DFT results

Crystal	Symmetry	Functional	Density of states within about 0.4 eV of the Fermi level [states/eV per atom]
La8AgGa2	C2/m, monoclinic	r2SCAN	1.050